Q: What does r²SCAN+rVV10 give for C4H12AgNSe5 (space group Cc, #9)?
A: The electron effective mass along a direction 2° from [001] is 0.54 m_0, the m_e* along b is 5.2 m_0 and the m_n* at 2° to the bc-plane normal is 14 m_0.

Task: estimate the r2SCAN result for CaY2S4 (space group Pnma).
Answer: m_e* along b 0.33 m_0, conduction-band effective mass along c 0.81 m_0 and electron mass parallel to the a-axis 1.3 m_0

Q: What does r²SCAN+rVV10 give for C18H14O2 (space group P-1)?
A: The effective electron mass at 19° to the [10−1] direction is 1.6 m_0, the m_e* at 18° from the (010) plane normal is 4.1 m_0 and the electron effective mass at 17° from the a axis is 18 m_0.

Task: estimate the r2SCAN result for Zn4B2S6O25 (space group P-3).
Answer: effective mass of conduction electrons within the a–b plane 0.65 m_0 and conduction-band effective mass along c 0.53 m_0

Task: estimate the r²SCAN+rVV10 result for Tl2CaThTe4 (space group P2/m, #10).
Answer: m_e* along b 0.43 m_0, effective electron mass at 11° to the [101] direction 2.9 m_0 and effective electron mass at 5° to the [10−1] direction 9.4 m_0

Q: What does r²SCAN+rVV10 give for Ca(SCN)2·2H2O (space group Pnma, #62)?
A: The m_e* along b is 1.3 m_0, the conduction-band effective mass along c is 3.5 m_0 and the electron mass parallel to the a-axis is 12 m_0.

Task: estimate the r2SCAN result for Ca3GaP3 (space group Pnma, #62).
Answer: m_e* along b 0.15 m_0, electron mass parallel to the a-axis 0.73 m_0 and conduction-band effective mass along c 1.8 m_0

Task: estimate the r²SCAN+rVV10 result for C18H15AgN4O4 (space group P-1, #2).
Answer: m_e* at 4° from b 5.0 m_0 and effective electron mass at 17° to the [10−1] direction 16 m_0

Task: estimate the r²SCAN+rVV10 result for Rb3TiBr7 (space group Cm, #8).
Answer: m_e* along b 5.2 m_0, electron effective mass at 3° from the a axis 6.2 m_0 and electron effective mass at 3° from the normal to the ab plane 24 m_0

Task: estimate the r²SCAN+rVV10 result for MgSn2Se4 (space group C2/m, #12).
Answer: conduction-band effective mass along the [10−1] axis 0.15 m_0, electron effective mass at 21° from the normal to the ab plane 0.29 m_0 and m_e* along b 0.44 m_0

Task: estimate the r2SCAN result for KSmF4 (space group Pnma, #62).
Answer: m_e* along b 0.66 m_0, electron mass parallel to the a-axis 0.67 m_0 and conduction-band effective mass along c 1.1 m_0

Q: What does r²SCAN+rVV10 give for Cs2HfBi2 (space group Ibam)?
A: The conduction-band effective mass along c is 1.0 m_0, the electron mass parallel to the a-axis is 3.6 m_0 and the m_e* along b is 26 m_0.

Q: What does r²SCAN+rVV10 give for TlPbSCl (space group P3m1, #156)?
A: The effective mass of conduction electrons within the a–b plane is 0.36 m_0 and the conduction-band effective mass along c is 0.26 m_0.

Task: estimate the r2SCAN result for BaSr2V2O8 (space group R-3m).
Answer: effective mass of conduction electrons within the a–b plane 3.0 m_0 and conduction-band effective mass along c 2.6 m_0

Q: What does r²SCAN+rVV10 give for C12H13N7O3 (space group P-1, #2)?
A: The effective electron mass at 8° to the [011] direction is 5.9 m_0, the effective electron mass at 23° to the [01−1] direction is 12 m_0 and the m_n* at 6° to the bc-plane normal is 32 m_0.

Task: estimate the r²SCAN+rVV10 result for Cs3La2NpTe6 (space group C2/m, #12).
Answer: electron effective mass at 3° from the a axis 0.46 m_0, m_e* along b 0.58 m_0 and electron effective mass at 3° from the normal to the ab plane 0.66 m_0

Task: estimate the r2SCAN result for Ac2H4Te (space group R-3m, #166).
Answer: effective mass of conduction electrons within the a–b plane 0.84 m_0 and conduction-band effective mass along c 3.6 m_0

Q: What does r²SCAN+rVV10 give for Na2NpPuCl8 (space group P2/m, #10)?
A: The m_e* along b is 47 m_0.

Q: What does r²SCAN+rVV10 give for Mg2CdSb2 (space group P3m1, #156)?
A: The effective mass of conduction electrons within the a–b plane is 0.18 m_0 and the conduction-band effective mass along c is 0.16 m_0.

Task: estimate the r²SCAN+rVV10 result for C8H12HgN2S2 (space group C2/c).
Answer: conduction-band effective mass along the [101] axis 0.21 m_0, m_e* along b 1.0 m_0 and effective electron mass at 6° to the [10−1] direction 4.9 m_0

Task: estimate the r²SCAN+U result for TmVO3 (space group Pnma, #62).
Answer: electron mass parallel to the a-axis 4.5 m_0, m_e* along b 6.0 m_0 and conduction-band effective mass along c 7.3 m_0

Task: estimate the r²SCAN+rVV10 result for C15H10Br2O (space group P-1, #2).
Answer: m_n* at 16° to the bc-plane normal 2.3 m_0, electron effective mass along a direction 10° from [001] 4.8 m_0 and m_e* at 5° from the (010) plane normal 7.0 m_0

Q: What does r²SCAN+U give for Cu2Mn3Cr(PO4)6 (space group P1)?
A: The m_e* at 2° from b is 2.5 m_0, the m_n* at 18° to the bc-plane normal is 12 m_0 and the electron effective mass at 2° from the normal to the ab plane is 36 m_0.

Q: What does r2SCAN give for AgScGeS3 (space group Cmcm, #63)?
A: The electron mass parallel to the a-axis is 0.26 m_0, the conduction-band effective mass along c is 0.64 m_0 and the m_e* along b is 2.3 m_0.

Q: What does r²SCAN+rVV10 give for NaTlInCl3 (space group P2_1/m, #11)?
A: The conduction-band effective mass along c is 0.10 m_0, the m_e* along b is 1.8 m_0 and the electron effective mass perpendicular to the bc plane is 15 m_0.

Task: estimate the r²SCAN+U result for Na2RaFeV2O8 (space group C2/m, #12).
Answer: m_e* along b 1.6 m_0, m_n* at 13° to the bc-plane normal 7.1 m_0 and electron effective mass along a direction 13° from [001] 11 m_0

Q: What does r²SCAN+rVV10 give for Mg5Al(OH)13·4H2O (space group P1, #1)?
A: The electron mass parallel to the a-axis is 0.71 m_0, the m_e* at 2° from the (010) plane normal is 0.85 m_0 and the effective mass of electrons along the ab-plane normal is 3.5 m_0.

Task: estimate the r²SCAN+rVV10 result for C10H11Cl2NO2 (space group Pc, #7).
Answer: electron effective mass along a direction 14° from [001] 10 m_0, m_n* at 14° to the bc-plane normal 24 m_0 and m_e* along b 24 m_0

Task: estimate the r²SCAN+rVV10 result for C6H20Cl4N4 (space group C2/m).
Answer: m_n* at 4° to the bc-plane normal 2.8 m_0, m_e* along b 4.8 m_0 and electron effective mass along a direction 4° from [001] 11 m_0

Task: estimate the r²SCAN+rVV10 result for C15H16AlN3O (space group P-1).
Answer: electron effective mass along a direction 5° from [001] 1.7 m_0, m_n* at 12° to the bc-plane normal 11 m_0 and effective electron mass at 22° to the [1−10] direction 23 m_0

Q: What does r2SCAN give for Sr2CeCu2S5 (space group C2/m)?
A: The m_e* along b is 7.2 m_0.

Q: What does r²SCAN+U give for NaMn2CrF8 (space group Cmmm)?
A: The m_e* along b is 1.1 m_0, the electron mass parallel to the a-axis is 4.3 m_0 and the conduction-band effective mass along c is 10 m_0.